Calculated properties

Within DFT (r2SCAN), an O atom (bonded to 1 In, 1 Ga and 1 Zn; to 2 In, 1 Ga and 1 Zn without the defect; 1.97 Å from the defect) at an O vacancy (charge +2; the missing O was bonded to 1 In, 1 Ga and 2 Zn; nearest metals Zn at 1.9 Å, Ga at 2.4 Å, Zn at 2.5 Å, In at 2.6 Å and Ga at 3.4 Å) in glassy InGaZnO4 (remark: not checked against measurements; a learned potential made the glass; includes a lasting rearrangement of the glass; without the cell's charged background, about 0.2 eV higher per unit of positive charge; with the core hole its sign may differ) is found to have an initial-state O 1s core-level binding energy shift relative to the O average in the defect-free film of 0.30 eV and an initial-state ΔBE(O 1s) vs. the same atom without the defect of -0.47 eV.